When an O atom (bonded to 1 In and 2 Ga; 3.92 Å from the defect) at an O vacancy holding one H (charge -1; as H on metal; the missing O was bonded to 2 In and 1 Zn; nearest metals In at 1.6 Å, In at 2.1 Å, In at 2.2 Å, Zn at 2.6 Å and Zn at 3.1 Å) in amorphous In-Ga-Zn oxide (In:Ga:Zn = 3:1:1) is calculated with HSE06 on r2SCAN geometries (remark: such values missed their lab check; a learned potential made the glass; it may ionize in a larger cell; metals trap two of the electrons, and in HSE06 such forms are almost never as stable as charge +1), the ¹⁷O NMR quadrupolar coupling parameter C_Q is 3.41 MHz. When an O atom (bonded to 1 Ga and 2 Zn at 1.81 to 1.91 Å) in InGaZnO<sub>4</sub> in a low-density amorphous state at 4.75 g/cm³ (no defects, quench #1) is calculated with r2SCAN with semicore states (remark: such values missed their lab check; a learned potential made the glass), the ¹⁷O NMR quadrupolar coupling parameter C_Q is 5.59 MHz. We ran r2SCAN on an O atom (bonded to 2 In and 1 Zn at 1.95 to 2.14 Å) in amorphous In-Ga-Zn-O (In:Ga:Zn = 5:1:3) (no defects, quench #2) (remark: such values missed their lab check; a learned potential made the glass) and found that its ¹⁷O NMR quadrupolar coupling parameter C_Q is 4.53 MHz and its EFG asymmetry parameter η is 0.60. We ran LAK on r2SCAN geometries on an O atom (bonded to 2 In and 1 Ga; 2.88 Å from the defect) at an O vacancy holding one H (charge +1; as H on metal; the missing O was bonded to 1 In, 1 Ga and 2 Zn; nearest metals Ga at 1.8 Å, Zn at 2.0 Å, Zn at 2.4 Å, In at 2.6 Å and Zn at 3.5 Å) in amorphous In-Ga-Zn-O (In:Ga:Zn = 2:1:3) (remark: such values missed their lab check; a learned potential made the glass) and found that its ¹⁷O NMR quadrupolar coupling parameter C_Q is 4.36 MHz. When an O atom (bonded to 4 In; 2.90 Å from the defect) at an O vacancy holding one H (charge +1; as H on metal; the missing O was bonded to 4 In; nearest metals In at 2.2 Å, In at 2.2 Å, In at 2.3 Å, In at 2.3 Å and In at 3.4 Å) in amorphous In-Ga-Zn-O (In:Ga:Zn = 10:1:1) is calculated with HSE06 on r2SCAN geometries (remark: such values missed their lab check; a learned potential made the glass), the ¹⁷O NMR quadrupolar coupling parameter C_Q is 2.02 MHz. When an O atom (bonded to 2 In and 1 Ga; 3.53 Å from the defect) at an O vacancy holding two H (charge 0; as two H on metals; the missing O was bonded to 3 In and 1 Zn; nearest metals Zn at 2.1 Å, In at 2.2 Å, In at 2.3 Å, In at 2.5 Å and Zn at 3.1 Å) in amorphous In-Ga-Zn-O (In:Ga:Zn = 4:2:3) is calculated with LAK on r2SCAN geometries (remark: such values missed their lab check; a learned potential made the glass), the ¹⁷O NMR quadrupolar coupling parameter C_Q is 4.81 MHz. When an O atom (bonded to 3 In; 3.32 Å from the defect) at an O vacancy holding two H (charge 0; as two H on metals; the missing O was bonded to 4 In; nearest metals In at 2.1 Å, In at 2.1 Å, In at 2.3 Å, In at 2.5 Å and In at 3.5 Å) in amorphous In-Zn-O with In:Zn = 1:1 is calculated with LAK on r2SCAN geometries (remark: such values missed their lab check; a learned potential made the glass; includes a lasting rearrangement of the glass), the ¹⁷O NMR quadrupolar coupling parameter C_Q is 4.77 MHz. We ran HSE06 on r2SCAN geometries on an O atom (bonded to 1 In and 2 Ga at 1.84 to 2.12 Å) in amorphous In-Ga-O with In:Ga = 1:5 (no defects, quench #1) (remark: such values missed their lab check; a learned potential made the glass) and found that its ¹⁷O NMR quadrupolar coupling parameter C_Q is 7.02 MHz. When an O atom (bonded to 3 In and 1 Ga; 3.52 Å from the defect) at interstitial H (charge -1; as H on metal; nearest metals Zn at 1.8 Å, In at 1.8 Å, In at 2.8 Å, Ga at 2.9 Å and In at 3.0 Å) in amorphous In-Ga-Zn-O (In:Ga:Zn = 4:1:1) is calculated with LAK on r2SCAN geometries (remark: such values missed their lab check; a learned potential made the glass; usually not the lowest form at this charge), the ¹⁷O NMR quadrupolar coupling parameter C_Q is 3.72 MHz. We ran r2SCAN on an O atom (neighbours Zn at 1.94 Å (which has 4 O), Zn at 2.03 Å (4 O), Ga at 2.08 Å (5 O), Zn at 2.17 Å (4 O); 3.08 Å from the defect) at an O vacancy holding one H (charge +1; as H on metal; the missing O was bonded to 2 Ga and 2 Zn; nearest metals Ga at 1.7 Å, Zn at 2.5 Å, Zn at 2.7 Å, Zn at 3.4 Å and Ga at 3.6 Å) in amorphous Ga-Zn-O with Ga:Zn = 1:2 (remark: such values missed their lab check; a learned potential made the glass; includes a lasting rearrangement of the glass) and found that its ¹⁷O NMR quadrupolar coupling parameter C_Q is -1.63 MHz and its EFG asymmetry parameter η is 0.08. When an O atom (bonded to 2 In, 1 Ga and 1 Zn; 2.52 Å from the defect) at interstitial H (charge -1; as H on metal; nearest metals In at 1.8 Å, In at 1.9 Å, Ga at 2.7 Å, Ga at 3.2 Å and In at 3.4 Å) in amorphous In-Ga-Zn-O (In:Ga:Zn = 2:2:1) is calculated with r2SCAN (remark: such values missed their lab check; a learned potential made the glass; usually not the lowest form at this charge), the ¹⁷O NMR quadrupolar coupling parameter C_Q is -2.08 MHz and the EFG asymmetry parameter η is 0.84. When an O atom (bonded to 2 Ga and 1 Zn; 3.08 Å from the defect) at an O vacancy holding two H (charge +2; as one H on metal and a hydroxyl; the missing O was bonded to 2 In and 1 Ga; nearest metals Ga at 1.9 Å, In at 2.1 Å, In at 2.2 Å, Ga at 3.2 Å and Ga at 3.2 Å) in amorphous In-Ga-Zn-O (In:Ga:Zn = 1:3:2) is calculated with HSE06 on r2SCAN geometries (remark: such values missed their lab check; a learned potential made the glass), the ¹⁷O NMR quadrupolar coupling parameter C_Q is 5.98 MHz. When an O atom (bonded to 1 In and 3 Zn; 3.42 Å from the defect) at an O vacancy holding two H (charge 0; as two H on metals; the missing O was bonded to 4 In; nearest metals In at 2.3 Å, In at 2.6 Å, In at 2.6 Å, In at 2.8 Å and Zn at 3.0 Å) in amorphous In-Zn-O with In:Zn = 1:2 is calculated with r2SCAN (remark: such values missed their lab check; a learned potential made the glass), the ¹⁷O NMR quadrupolar coupling parameter C_Q is 1.76 MHz and the EFG asymmetry parameter η is 0.59. We ran LAK on r2SCAN geometries on an O atom (bonded to 2 In, 1 Ga and 1 Zn; 2.69 Å from the defect) at interstitial H (charge +1; as a hydroxyl; nearest metals In at 2.5 Å, In at 2.6 Å, Zn at 2.7 Å, In at 2.8 Å and Zn at 2.8 Å) in amorphous In-Ga-Zn oxide (In:Ga:Zn = 1:1:2) (remark: such values missed their lab check; a learned potential made the glass) and found that its ¹⁷O NMR quadrupolar coupling parameter C_Q is 2.55 MHz. We ran HSE06 on r2SCAN geometries on an O atom (bonded to 2 In and 1 Zn at 1.89 to 2.14 Å) in amorphous In-Ga-Zn-O (In:Ga:Zn = 2:1:1) (no defects, quench #1) (remark: such values missed their lab check; a learned potential made the glass) and found that its ¹⁷O NMR quadrupolar coupling parameter C_Q is 4.67 MHz. When an O atom (neighbours Zn at 1.99 Å (which has 5 O), In at 2.06 Å (5 O), In at 2.19 Å (6 O); 2.74 Å from the defect) at interstitial H (charge -1; as H on metal; nearest metals Ga at 1.6 Å, In at 2.2 Å, Zn at 3.2 Å, Zn at 3.3 Å and Zn at 3.3 Å) in amorphous In-Ga-Zn-O (In:Ga:Zn = 3:1:2) is calculated with HSE06 on r2SCAN geometries (remark: such values missed their lab check; a learned potential made the glass; usually not the lowest form at this charge), the ¹⁷O NMR quadrupolar coupling parameter C_Q is 5.03 MHz and the EFG asymmetry parameter η is 0.42.